Computed values

## CdI2-type cobalt(IV) oxide
rev-vdW-DF2 results
computed band gap: 0.0 eV

## Cd₂SeTe (P3m1)
GGA-PBEsol results
remark: doubtful: the gap is so narrow that the bands may be crossed or inverted
computed band gap: 0.1 eV

## AlN (F-43m)
GW (G0W0 from LDA) results
computed band gap: 4.9 eV
experiment: band gap = 5.34 eV (zincblende)

## Ge₂SnN₄ (Pm)
HSE06@PBE results
computed band gap: 2.4 eV